Computed values

## MgHf4InC2 (P-6m2)
SCAN+rVV10 results
remark: doubtful: it includes the strain energy of another functional's geometry
enthalpy of formation: -0.69 eV/atom

## Se6Sn2Ti (No. 12)
rVV10 results
a: 13.53 Å
b-axis length: 3.830 Å
c-axis length: 9.132 Å
calculated density: 5.448 g/cm3
average distance from each atom to its closest neighbor: 2.681 Å
lattice angle β of the conventional cell: 102.1 deg